Calculated properties

formula  space group  case  functional  energy relative to the unstrained structure [meV atom⁻¹]  average in-plane stress (tensile positive) [GPa]
Al3 O14 Sb1 Si2 Sr3  P321, no. 150  ε_biax = +0.75% in the (0001) plane  r²SCAN  0.662  1.357
Cd1 Hg1 S1 Te1  R3m, no. 160  ε_biax = -2% in the (0001) plane  Stillinger-Weber (force field)  6.538  -1.807
Co1 Ta8  I4/mmm, no. 139  ε_biax = -1% in the (001) plane  SevenNet-l3i5 (machine-learned potential)  2.038  -1.862
Al5 As4 In1 P2  P3m1, no. 156  ε_biax = -1% in the (0001) plane  SevenNet-0 (machine-learned potential)  2.069  -1.422